Formula; Symmetry; Case; Theory; Remark; Result
monoclinic Fe2Ca2NaO5; C2; -; r2SCAN+U; -; calculated energy band gap 1.68 eV
Tl2AgCoF6; Fm-3m; -; r2SCAN+rVV10; -; net magnetic moment μ 0.00 Bohr magnetons per atom
orthorhombic TiK2Se3; Cmc21; -; GGA-PBE; -; "calculated density 3.22 g/cc; cohesive energy Ec 3.73 eV per atom"
melilite-type V2CoK2O7; -; -; r2SCAN+U; the magnetic order is undecided; net magnetic moment μ 0.25 Bohr magnetons per atom
orthorhombic CuCoMgGd6; Immm; -; r²SCAN; -; V/N 27.3 Å³/atom
tetragonal InNaF4; I41/amd; compare: structure; GGA-PBE; -; "DFT-PBE atomic volume 12.67 Å³/atom; formation energy (DFT-PBE) -2.565 eV per atom"
rhombohedral Sn2Nb3; R-3m; -; r²SCAN; -; net magnetic moment μ 0.00 Bohr magnetons per atom
SmTlPb2; P4/mmm; -; GGA-PBEsol; -; non-f band gap (PBEsol, valence from the Hubbard-I limit) 0.0 eV